Calculated properties

W2Te3Se (R3m), compare: mixture; PBE against the same mixture; energy in PBE above the mixture of its competing phases 30 meV per atom
rhombohedral Rb$_2$HfZr$_3$O$_9$ (R3m, No. 160), compare: mixture; PBE against the same mixture; energy in PBE above the mixture of its competing phases 27 meV per atom
monoclinic ordered Cs$_{0.5}$Rb$_{0.5}$Au (C2/c, No. 15), compare: mixture; PBE against the same mixture; energy in PBE above the mixture of its competing phases 27 meV per atom
tetragonal LiSr$_2$FeN$_2$ (P4$_2$/mnm, No. 136), compare: mixture; PBE against the same mixture; energy in PBE above the mixture of its competing phases 31 meV per atom
Cu2IrO3 (C2/m), compare: mixture; PBE against the same mixture; energy in PBE above the mixture of its competing phases 101 meV per atom
LaPrN2 (#156), compare: mixture; PBE against the same mixture; energy in PBE above the mixture of its competing phases 17 meV per atom
hexagonal NaTiO(BO$_3$) (P$\bar{6}$c2, No. 188), compare: mixture; PBE against the same mixture; energy in PBE above the mixture of its competing phases 47 meV per atom
tetragonal K$_4$TeI$_2$ (P4$_1$22, No. 91), compare: mixture; PBE against the same mixture; energy in PBE above the mixture of its competing phases 66 meV per atom
tetragonal LaCuBi$_2$ (P4/nmm, No. 129), compare: mixture; PBE against the same mixture; energy in PBE above the mixture of its competing phases -21 meV per atom
trigonal LiCaRhCl$_6$ (P$\bar{3}$1c, No. 163), compare: mixture; PBE against the same mixture; energy in PBE above the mixture of its competing phases 49 meV per atom
monoclinic ordered Sn$_{0.6}$Ge$_{0.4}$O$_2$ (P2$_1$/c, No. 14), compare: mixture; PBE against the same mixture; energy in PBE above the mixture of its competing phases 54 meV per atom
Fe(OH)2 (P-3m1), compare: mixture; PBE against the same mixture; energy in PBE above the mixture of its competing phases 179 meV per atom
triclinic ordered Au$_3$Se$_{0.5}$S$_{1.5}$ (P1, No. 1), compare: mixture; PBE against the same mixture; energy in PBE above the mixture of its competing phases 27 meV per atom
rubidium tetrachloroplatinate (Rb2PtCl4) (P4/mmm), compare: mixture; PBE against the same mixture; energy in PBE above the mixture of its competing phases -22 meV per atom
Zr5Al3B (P63/mcm), compare: mixture; PBE against the same mixture; energy in PBE above the mixture of its competing phases 52 meV per atom
trigonal LiNiPO$_4$·3H$_2$O (P3, No. 143), compare: mixture; PBE against the same mixture; energy in PBE above the mixture of its competing phases 34 meV per atom
Ti3O5 (C2/m), compare: mixture; PBE against the same mixture; energy in PBE above the mixture of its competing phases 5 meV per atom
orthorhombic zinc metasilicate (ZnSiO$_3$) (Cmme, No. 67), compare: mixture; PBE against the same mixture; energy in PBE above the mixture of its competing phases 30 meV per atom
trigonal disodium sulfite (Na$_2$SO$_3$) (P$\bar{3}$, No. 147), compare: mixture; PBE against the same mixture; energy in PBE above the mixture of its competing phases 49 meV per atom
Nb$_2$AlC MAX phase (P6$_3$/mmc, No. 194), compare: mixture; PBE against the same mixture; energy in PBE above the mixture of its competing phases -21 meV per atom
dehydroxylated pyrophyllite (Al$_2$Si$_4$O$_{11}$), compare: mixture; PBE against the same mixture; energy in PBE above the mixture of its competing phases 14 meV per atom
rhombohedral Y$_3$Ag$_3$Sn$_2$Se$_8$ (R$\bar{3}$m, No. 166), compare: mixture; PBE against the same mixture; energy in PBE above the mixture of its competing phases 51 meV per atom
monoclinic SiB$_6$O$_{11}$ (C2, No. 5), compare: mixture; PBE against the same mixture; energy in PBE above the mixture of its competing phases -14 meV per atom
double perovskite barium lutetium tantalate, compare: mixture; PBE against the same mixture; energy in PBE above the mixture of its competing phases -64 meV per atom
rhombohedral RbBiTi$_2$O$_6$ (R3m, No. 160), compare: mixture; PBE against the same mixture; energy in PBE above the mixture of its competing phases 80 meV per atom
CaAlF5 (Pnma), compare: mixture; PBE against the same mixture; energy in PBE above the mixture of its competing phases -16 meV per atom
rhombohedral K$_2$CaY$_2$Se$_5$ (R3m, No. 160), compare: mixture; PBE against the same mixture; energy in PBE above the mixture of its competing phases 39 meV per atom
rhombohedral magnesium carbodiimide (MgCN$_2$) (R$\bar{3}$m, No. 166), compare: mixture; PBE against the same mixture; energy in PBE above the mixture of its competing phases -257 meV per atom
WNiIr (P21/m), compare: mixture; PBE against the same mixture; energy in PBE above the mixture of its competing phases 25 meV per atom
tetragonal Cs$_2$SrF$_4$ (I4/mmm, No. 139), compare: mixture; PBE against the same mixture; energy in PBE above the mixture of its competing phases 4 meV per atom
rhombohedral potassium hexafluoroarsenate(V) (R$\bar{3}$, No. 148), compare: mixture; PBE against the same mixture; energy in PBE above the mixture of its competing phases -208 meV per atom
Hg4SeS3 (Pm), compare: mixture; PBE against the same mixture; energy in PBE above the mixture of its competing phases 24 meV per atom